Calculated properties

## aminated m-HfO$_2$(001) (3.8 μ-NH$_2$ and 3.8 μ-OH per nm²), reaction aniline → NHPh* + H* (by N-H scission), 1.06 nm² surface unit cell
r2SCAN+rVV10 results
remark: the slab has a lower form
Bader charge of the reacting Hf atom at the transition state: 2.67 e
Bader charge of the reacting H atom at the transition state: 0.49 e